With GW (G0W0@LDA), we obtain for 3C-silicon carbide (under uniaxial strain of -3% in the [001] direction) a theoretical E_gap of 1.85 eV. In the lab, unstrained SiC (3C, F-43m) shows a band gap of 2.36 eV (298 K).
With LAK, we obtain for ScAlN2 in P3m1 (biaxially strained by -4.5% in the (0001) plane) an atomic volume of 12.0 Å^3/atom.